First-principles data

[r2SCAN-L] hexagonal Zr4C2SbAs (space group P-6m2), zinc incorporated on the arsenic sublattice, on 1 of 4 sublattice sites: DOS near E_F (about ±0.4 eV) = 0.500 states/eV per atom
[GGA-PBEsol] CuInTe2 (space group R3m), neutral Cu interstitial, 28-atom cell: DOS near E_F (about ±0.4 eV) = 0.199 states/eV per atom
[HSE] tetragonal HfNb2VC4 (space group I4/mmm): DOS near E_F (about ±0.4 eV) = 0.317 states/eV per atom
[HSE] tetragonal Ba2Nb5O9 (space group P4/mmm), hafnium incorporated on the niobium sublattice (4-fold site), 20% Hf doping: DOS near E_F (about ±0.4 eV) = 0.149 states/eV per atom
[HISS] Y3Ag2Al (space group C2/m): DOS near E_F (about ±0.4 eV) = 0.541 states/eV per atom
[r²SCAN] tetragonal FeNiAu2 (space group P4mm), palladium incorporated on the nickel sublattice, on 1 of 8 sublattice sites (remark: doubtful: it relaxed to a cell whose proportions differ from the given one's by over 8%): DOS near E_F (about ±0.4 eV) = 0.520 states/eV per atom, spin polarization ratio near the Fermi energy = -49.10 %, net spin magnetisation per cell = 31.36 μB, maximum spin magnetic moment on a single atom = 3.273 μB
[r²SCAN] tetragonal TiRu4Al3 (space group I4/mmm), neutral titanium vacancy, 32-atom host supercell: DOS near E_F (about ±0.4 eV) = 0.813 states/eV per atom
[BEEF-vdW] AlB2-type MgB2 (space group P6/mmm), F substituting for B, 1 in 48: DOS near E_F (about ±0.4 eV) = 0.181 states/eV per atom